* a single K adatom on Cu(100): r2SCAN+rVV10 (remark: this method missed its lab check on barriers) E$_{d}$ (hopping, easiest direction) 0.032 eV